formula  symmetry  method  remark  enthalpy of formation [eV per atom]  experiment
monoclinic CoMnGe2O6  C2/c, no. 15  PBE+U  -  -2.0  -
tetragonal PbMgO2  P4/nmm, no. 129  r²SCAN+rVV10  -  -2.0  -
monoclinic VGaS2Se2  Pm, no. 6  DFT-LDA  doubtful: it includes the strain energy of another functional's geometry  -0.6  -
Au3Ag3Sn2  Pmm2  MACE-MPA-0 (machine-learned potential)  -  -0.1  -
orthorhombic AlNiMo3Nb3  Pmm2, no. 25  PET-OMat-S (machine-learned potential)  -  -0.1  -
chalcopyrite zinc tin diphosphide  I-42d, no. 122  GGA-PBE  -  -0.2  formation enthalpy = -86.6 kJ/mol, or -0.224 eV/atom
trigonal AlIn5N6  P3m1, no. 156  PET-OMAD-S (machine-learned potential)  -  -0.2  -
PbAl2ZrO6  I-42m  r2SCAN meta-GGA  -  -2.9  -
monoclinic Ga2In4P3As3  Cm, no. 8  GGA-PBEsol  -  -0.2  -
tetragonal magnesium titanium trioxide (MgTiO3)  I4/mcm, no. 140  SevenNet-0 (machine-learned potential)  -  -2.7  MgTiO3 (R-3): formation enthalpy = -1573.6 kJ/mol, or -3.2619 eV/atom
orthorhombic CrLaBaO4  Cmcm, no. 63  PBE+U  -  -3.1  -
orthorhombic VNa3P2Cl2  Fmm2, no. 42  PET-OMat-S (machine-learned potential)  -  -0.8  -